DFT results

hybrid DFT (HSE06) run on baddeleyite-type hafnium(IV) oxide, N_O–Ta_Hf complex, global-minimum configuration found for each charge state (remark: the supercell may bias an open shell's anisotropy; its two charges lie on unlike sites or axes; not checked against measurements) finished: CTL (0/-1) referenced to the valence band edge, cell volume changed hydrostatically by -1.5% = 5.091 eV, CTL (0/-1) referenced to the valence band edge, cell volume changed hydrostatically by +1.5% = 4.985 eV, CTL (0/-1) referenced to the valence band edge, -2% in-plane biaxial strain on (001) = 5.241 eV, CTL (0/-1) referenced to the valence band edge, +2% in-plane biaxial strain on (001) = 4.868 eV, ε(0/-1) − E_VBM under [100] uniaxial stress at -1% strain = 5.094 eV, ε(0/-1) − E_VBM under [100] uniaxial stress at +1% strain = 4.964 eV